Simulation summary

PBEsol+DMFT predicts that HfTiC2 (space group R3m) has a largest lasting moment of a d shell in the paramagnet of 0.041 μB and a largest instantaneous moment of a d shell of 1.477 μB.
PBEsol+DMFT predicts that tetragonal spinel ZnV2O4 (remark: not the ground state) has a largest lasting moment of a d shell in the paramagnet of 1.896 μB and a largest instantaneous moment of a d shell of 2.132 μB.
PBEsol+DMFT gives the (010) surface of MnCoB2 (space group Pmc21, #26) (4.0 Å slab) a largest lasting moment of a d shell in the paramagnet of 3.611 μB and a largest instantaneous moment of a d shell of 3.758 μB.
PBEsol+DMFT gives CoNiSi (space group Pnma) a largest lasting moment of a d shell in the paramagnet of 0.270 μB, a largest instantaneous moment of a d shell of 1.384 μB and a mass enhancement of the quasiparticles of 1.475.
PBEsol+DMFT gives silicon substituting for germanium in Ti4Co7Ge6 (space group Im-3m, #229) (site fraction 1/12) a largest lasting moment of a d shell in the paramagnet of 0.171 μB and a largest instantaneous moment of a d shell of 1.613 μB.
PBEsol+DMFT predicts that a neutral copper-on-sulfur antisite (4-fold site) in Mn3CuSn2S8 (space group R3m, #160) (28-atom host supercell) has a largest lasting moment of a d shell in the paramagnet of 2.822 μB and a largest instantaneous moment of a d shell of 3.165 μB.
PBEsol+DMFT predicts that MoCrAs4 (space group Cm, #8) has a largest lasting moment of a d shell in the paramagnet of 0.637 μB, a largest instantaneous moment of a d shell of 2.079 μB and a mass enhancement of the quasiparticles of 1.418.
PBEsol+DMFT predicts that the (10-10) surface of Pd2NiAu (space group R-3m) (4.0 Å film) has a largest lasting moment of a d shell in the paramagnet of 0.954 μB and a largest instantaneous moment of a d shell of 1.066 μB.
PBEsol+DMFT predicts that a neutral selenium-on-manganese antisite (7-fold site) in MnSe (space group R-3m, #166) (24-atom host supercell) (remark: not the ground state) has a largest lasting moment of a d shell in the paramagnet of 4.194 μB and a largest instantaneous moment of a d shell of 4.264 μB.
PBEsol+DMFT predicts that MnFeSi (space group P3m1, #156) (remark: not the ground state) has a largest lasting moment of a d shell in the paramagnet of 2.392 μB and a largest instantaneous moment of a d shell of 2.806 μB.
PBEsol+DMFT predicts that zircon LuVO4 has a largest lasting moment of a d shell in the paramagnet of 0.052 μB and a largest instantaneous moment of a d shell of 1.476 μB.
PBEsol+DMFT predicts that CsKMnCl4Br2 (space group I-4m2, #119) has a largest lasting moment of a d shell in the paramagnet of 3.261 μB and a largest instantaneous moment of a d shell of 3.472 μB.
PBEsol+DMFT predicts that Cr substituting for Fe in Y2FeIr4P3 (space group P-4m2) (1 in 4) has a largest lasting moment of a d shell in the paramagnet of 2.138 μB and a largest instantaneous moment of a d shell of 2.472 μB.
PBEsol+DMFT gives BiMnSe3 (space group P21/m, #11) a largest lasting moment of a d shell in the paramagnet of 3.350 μB and a largest instantaneous moment of a d shell of 3.567 μB.
PBEsol+DMFT gives a two-dimensional (2D) nanosheet of CdCl2-type CoCl2 (N = 2 layers) a largest lasting moment of a d shell in the paramagnet of 2.876 μB and a largest instantaneous moment of a d shell of 2.898 μB.
PBEsol+DMFT gives silicon substituting for aluminum in MnCo2Al (space group P4/mmm, #123) (site fraction 1/8) a largest lasting moment of a d shell in the paramagnet of 3.227 μB and a largest instantaneous moment of a d shell of 3.451 μB.
PBEsol+DMFT predicts that CuAlTiS4 (space group Imma, #74) has a largest lasting moment of a d shell in the paramagnet of 0.028 μB and a largest instantaneous moment of a d shell of 1.433 μB.
PBEsol+DMFT predicts that Cs2CdNiF6 (space group Fm-3m) (remark: not the ground state) has a largest lasting moment of a d shell in the paramagnet of 1.935 μB and a largest instantaneous moment of a d shell of 1.952 μB.
PBEsol+DMFT gives the (110) surface of Ti2CoZn (space group P4/mmm, #123) (8.5 Å slab) a largest lasting moment of a d shell in the paramagnet of 0.629 μB, a largest instantaneous moment of a d shell of 1.725 μB and a mass enhancement of the quasiparticles of 1.554.
PBEsol+DMFT predicts that CoNi (space group P-6m2, #187) has a largest lasting moment of a d shell in the paramagnet of 0.925 μB, a largest instantaneous moment of a d shell of 1.647 μB and a mass enhancement of the quasiparticles of 2.333.
PBEsol+DMFT predicts that Pt3Ni (space group R-3m, #166) has a largest lasting moment of a d shell in the paramagnet of 0.478 μB, a largest instantaneous moment of a d shell of 1.062 μB and a mass enhancement of the quasiparticles of 1.481.
PBEsol+DMFT predicts that austenite (Fe) has a largest lasting moment of a d shell in the paramagnet of 1.650 μB and a largest instantaneous moment of a d shell of 2.353 μB.
PBEsol+DMFT predicts that IrCo5Al2 (space group Amm2, #38) has a largest lasting moment of a d shell in the paramagnet of 0.695 μB and a largest instantaneous moment of a d shell of 1.559 μB.
PBEsol+DMFT gives LaY2Fe4Ni5 (space group C2, #5) a largest lasting moment of a d shell in the paramagnet of 1.935 μB, a largest instantaneous moment of a d shell of 2.410 μB and a mass enhancement of the quasiparticles of 3.735.